Calculated properties

r²SCAN+rVV10//rev-vdW-DF2 predicts that CH<sub>3</sub>CH<sub>2</sub>CH<sub>2</sub>(ads) on PtSi(011) (b < a < c setting) with outermost Si layer (remark: the same calculation in rev-vdW-DF2 missed its lab check) has a formation energy ΔE<sub>f</sub> with respect to gaseous CH<sub>4</sub> and H<sub>2</sub> of 0.62 eV. PBEsol ΔSCF on r²SCAN+rVV10 geometries gives an N atom (in C7H12NOZr; bonded to 2 C and Zr) of the adsorbed product of the step O-Zr(C5H5)(NMe2)2* + H2O → O-Zr(C5H5)(NMe2)(OH)* + HNMe2 (earlier: ZrCp(NMe2)3 binds at O-H and loses NMe2 as HNMe2) on hydroxylated α-cristobalite SiO<sub>2</sub>(101) (single silanols, 4.9 OH/nm²) (0.61 nm⁻² coverage) (remark: its lab check passed, but had no case like this; the product may have lower forms) a BE(N 1s) relative to E<sub>vac</sub> of the surface prior to adsorption (single-line experimental calibration) of 403.62 eV. transition-state theory on PBEsol with r²SCAN+rVV10's prefactor predicts that a single copper adatom on Ta(110) whose surface layer is a quarter Mg (remark: not checked against measurements; the added element's arrangement is assumed) has a site-to-site jump frequency per path along the easiest direction at 25 °C of 0.075 s⁻¹, a site-to-site jump frequency per path along the easiest direction at 100 °C of 40 s⁻¹, a site-to-site jump frequency per path along the easiest direction at 250 °C of 51000 s⁻¹ and a site-to-site jump frequency per path along the easiest direction at 400 °C of 2.7e+06 s⁻¹. r²SCAN ΔSCF gives an In atom (with a share of the trapped electrons; neighbours O at 2.17, 2.18, 2.20 and 2.25 Å; nearest metal Ga at 2.64 Å; 2.79 Å from the defect) at interstitial H (charge -1; as a hydroxyl; nearest metals Ga at 2.7 Å, In at 2.7 Å, In at 2.8 Å, In at 2.9 Å and In at 3.1 Å) in amorphous 2:2:1 indium-gallium-zinc oxide (remark: not checked against measurements; a learned potential made the glass; metals trap two of the electrons, and in HSE06 such forms are almost never as stable as charge +1; without the cell's charged background, about 0.2 eV higher per unit of positive charge) an In 3d BE shift vs. mean In BE of the defect-free film of -0.53 eV. HSE06 gives hydrogen interstitial close to the amorphous Al<sub>2</sub>O<sub>3</sub>/amorphous InGa<sub>3</sub>Zn<sub>2</sub>O<sub>8</sub> interface (z = 2.4 Å into a-Al<sub>2</sub>O<sub>3</sub> (z = 0 at interface 2), nearest bonded atoms 1 O at q = +1 and 2 Al at q = -1) (remark: one site in one model; this method missed its lab check) an effective correlation energy U (negative for negative-U behavior), charge state 0 of -3.51 eV. rev-vdW-DF2 predicts that the reaction Co(Cp)* + H* → Co* + CpH* on Si-terminated CoSi2(111) (remark: the saddle is only one stage's, and another may be higher; DFT didn't follow the whole path) has a Co-C separation at the saddle point for the dissociating bond of 2.74 angstrom, a C–H distance in the transition state, forming bond of 1.10 angstrom, a TS imaginary mode frequency with a frozen slab (absolute value) of 57 1/cm, a q<sub>ads</sub>(TS), net Bader charge of -0.81 e and a zero-point energy correction to the forward activation energy of 0.04 eV. a collision-limit estimate on r²SCAN-D4//PBE0-D3(BJ) predicts that the gas-phase reaction HfCl3(OtBu) → HfCl3 + OtBu (remark: not checked against measurements) has a log10 of an upper bound on the high-pressure rate constant in s⁻¹ at 200 °C of -36.8, a log10 of an upper bound on the high-pressure rate constant in s⁻¹ at 300 °C of -27.0 and a log10 of an upper bound on the high-pressure rate constant in s⁻¹ at 400 °C of -20.1. r²SCAN (VASP) gives substitutional Ge on the Ru site at the (111) intrinsic stacking fault in cubic Ru (No. 225) (bulk site taken as the zero of energy) (remark: not checked against measurements; the reference site may not be converged) a site energy at 1.1 Å from the fault center (hexagonal stacking) of 0.437 eV, a site energy ΔE in a cubic (ABC) stacking environment, 3.2 Å from the central plane of the planar defect of 0.147 eV, a site energy ΔE in a cubic (ABC) stacking environment, 5.4 Å from the central plane of the planar defect of -0.053 eV and a site energy ΔE in a cubic (ABC) stacking environment, 9.8 Å from the central plane of the planar defect of -0.043 eV. HSE06//r²SCAN+rVV10 predicts that a rearranged configuration of the OH-covered amorphous InGaZnO<sub>4</sub> surface after exchange of 0.9 OH groups per nm² for Br (periodic surface cell, 1.16 nm² in area) (remark: one patch of a glass that a learned potential made) has an E<sub>vac</sub>(modified) − E<sub>vac</sub>(unmodified), each relative to the potential deep in the slab of 0.52 eV. r2SCAN gives a defect pair of a H interstitial and an O vacancy (H<sub>i</sub>–V<sub>O</sub>) in orthorhombic HfO<sub>2</sub> (No. 29) (charge-state-specific ground-state geometry) (remark: not checked against measurements) an algebraically smallest eigenvalue of P<sub>ij</sub>, the elastic dipole tensor, in the -3 charge state with E<sub>F</sub> at the valence-band edge (positive if the crystal expands) of -0.6 eV, a middle of the three eigenvalues of the elastic dipole P, charge state q = -3, Fermi level pinned at the VBM, P > 0 for expansion of 11.9 eV and a P<sub>1</sub> in the -3 charge state for E<sub>F</sub> = E<sub>v</sub> (elastic dipole principal values ordered P<sub>1</sub> ≥ P<sub>2</sub> ≥ P<sub>3</sub>, positive for dilatation of the crystal) of 20.7 eV. LAK on r²SCAN geometries gives an O atom (bonded to 4 Zn; 3.56 Å from the defect) at an O vacancy (charge +2; the missing O was bonded to 1 Ga and 3 Zn; nearest metals Zn at 2.1 Å, Ga at 2.3 Å, Zn at 2.5 Å, Zn at 2.6 Å and Zn at 3.1 Å) in amorphous 1:3:6 indium-gallium-zinc oxide (remark: such values missed their lab check; a learned potential made the glass; includes a lasting rearrangement of the glass) a nuclear quadrupole coupling constant C_Q of ¹⁷O of 2.13 MHz. r²SCAN+rVV10//rev-vdW-DF2 gives BHF<sub>2</sub> on Mo(321) (remark: the same calculation in rev-vdW-DF2 missed its lab check) an E<sub>ad</sub> (negative = bound) of -1.41 eV and a formation energy referenced to gas-phase HF, BH<sub>3</sub> and H<sub>2</sub> of -4.42 eV.